Calculated properties

Task: estimate the DFT-LDA result for a neutral Mo vacancy (site 1 of 2) in ZrWMo2S8 (P3m1) (36-atom cell, from the pure elements) (remark: doubtful: it includes the strain energy of another functional's geometry).
Answer: formation energy E_f 6.14 eV

Q: What does PET-OMAD-S (machine-learned potential) give for AlZr4As (#124) (remark: without LO-TO splitting)?
A: The highest phonon wavenumber at q = 0 (without LO–TO splitting) is 344 cm⁻¹.